Q: What does r2SCAN+rVV10 give for P42/nmc tetragonal HfO2, Bi on 6.25% of cation sites, compensating O vacancies on 1.56% of O sites (stress-free, one quasi-random Hf30Bi2O63 cell) (remark: the tetragonal cell is distorted, and is tetragonal only on average)?
A: The Q_Bader(Bi), mean is 2.01 e, the Q_Bader(Hf), mean is 2.73 e and the Q_Bader(O), mean is -1.36 e.

Q: What does r2SCAN+rVV10 give for monoclinic ZrO2, space group P21/c, doped with bismuth (12.5% of cation sites) and containing 3.12% compensating oxygen vacancies (stress-free, one quasi-random Zr28Bi4O62 cell) (remark: the monoclinic phase is strongly distorted)?
A: The Q_Bader(Bi), mean is 1.97 e, the Q_Bader(Zr), mean is 2.68 e and the Q_Bader(O), mean is -1.34 e.